First-principles data

Compound  Case  Functional  Remark  Result
(di-sec-butylamino)silane adsorbed on bare Cu(111)  molecularly adsorbed at 1.14 per nm²  r2SCAN+rVV10  this method missed its lab check  energy of adsorption, negative when adsorption is favorable -1.43 eV
SiMe2(NMe2)2 adsorbed on diamond(100)-(2×1), with one H on each dimer atom  molecularly adsorbed at 0.99 per nm²  RPBE-D3//r2SCAN+rVV10  not checked against measurements  energy of adsorption, negative when adsorption is favorable -0.50 eV
atomic F adsorbed on α-cristobalite SiO2(101) with 4.9 Si-H per nm²  surface concentration 0.61E14 cm-2  HSE06-D3//r2SCAN+rVV10  not checked against measurements; at best metastable, as a reacted form is lower in r2SCAN+rVV10; a bond of the surface opens  energy of adsorption, negative when adsorption is favorable -0.70 eV; adsorption energy relative to ½ F2 0.07 eV
N2 adsorbed on Si0.5Ge0.5(100)-(2×1), with one Cl on each dimer atom  coverage 0.82 per nm², intact  RPBE-D3//r2SCAN+rVV10  not checked against measurements; one random arrangement of the alloy  energy of adsorption, negative when adsorption is favorable -0.10 eV
NiCp2 adsorbed on hydroxylated α-Al2O3(0001), with 15.3 bridging OH per nm²  molecularly adsorbed at 0.73 per nm²  HSE06-D3//r2SCAN+rVV10  not checked against measurements  energy of adsorption, negative when adsorption is favorable -0.83 eV
H2O adsorbed on amorphous Si3N4 with 4.3 NH2 and 4.3 NH per nm²  coverage 0.86 per nm², intact  r2SCAN+rVV10  not checked against measurements; one small patch, and a learned potential made the glass; the surface is metastable, as it has a lower form  energy of adsorption, negative when adsorption is favorable -0.75 eV
BF3 adsorbed on the clean, buckled-dimer Si(100)-p(2×2) surface  molecularly adsorbed at 0.85 per nm²  ωB97M-V//r2SCAN+rVV10  the same calculation in r2SCAN+rVV10 missed its lab check; at best metastable, as a reacted form is lower in r2SCAN+rVV10  energy of adsorption, negative when adsorption is favorable -0.27 eV
atomic H adsorbed on fluorinated wurtzite ZnO(10-10), with 11.9 F per nm²  coverage 0.75 per nm²  RPBE-D3//r2SCAN+rVV10  not checked against measurements; a self-trapped state could be lower; the gap nearly closes, so it's sensitive to the cell and method; the surface is metastable, as it has a lower form; a bond of the surface opens  energy of adsorption, negative when adsorption is favorable -2.74 eV; adsorption energy relative to ½ H2 -0.46 eV